Computed values

Crystal & Space group & System & experiment & Functional & Remark & Energy of formation [eV per atom] \\
\hline
InY2AlN4 & P-4m2, No. 115 & - & - & LDA & - & -1.29 \\
Ga2BSb3 & P3m1, No. 156 & - & - & PET-MAD-S 1.6 (machine-learned potential) & - & 0.08 \\
Cu3AsS3 & R3c, No. 161 & - & Cu3AsS3 (phase not stated): formation enthalpy = -163.9 kJ/mol (298 K, EMF) & vdW-DF-cx & - & -0.19 \\
Ag2InAlSe4 & Aem2, No. 39 & - & - & MACE-MPA-0 (machine-learned potential) & - & -0.50 \\
shandite (Ni3Pb2S2) & - & - & - & PET-OMat-S (machine-learned potential) & - & -0.33 \\
CrVAs2 & P-3m1 & - & - & PET-OMat-S (machine-learned potential) & - & -0.28 \\
Ta5VC6 & Pmmm & - & - & r²SCAN+rVV10 & doubtful: it includes the strain energy of another functional's geometry & -0.69 \\
Sr3Ru2S7 & C2/m, No. 12 & - & - & optB88-vdW & doubtful: it includes the strain energy of another functional's geometry & -1.31 \\
AlPb2NbO6 & Amm2, No. 38 & Amm2 order with 67% unlike pairs & - & SevenNet-0+D3(BJ) (machine-learned potential) & - & -2.16 \\
AgAuTe & Cmcm & - & - & optB88-vdW & doubtful: it relaxed to a cell whose proportions differ from the given one's by over 8% & 0.19 \\
Al5GaP6 & P31m, No. 157 & - & - & PBEsol & doubtful: it includes the strain energy of another functional's geometry & -0.54 \\
SnSiO4 & P-421m & - & - & TPSS & - & -2.18 \\